crystal, space group, system, functional, remark, result
Ca2RuGa3, P63/mmc, "(10-10) surface, 14.2 Å film", DFT-PBEsol, -, work function 2.74 eV
Ti-Pd-Cu-Zn compound Ti2PdCu2Zn2, R-3m, "(10-11) slab, slab thickness = 10.8 Å", HISS, doubtful, work function 3.69 eV
Cs2Cd2OSe2, C2/m, "(010) surface, 10.8 Å film", EV93, -, electron affinity 2.22 eV
Cd4HgS5, Imm2, -, PET-MAD-S 1.6 (machine-learned potential), -, formation energy -0.71 eV per atom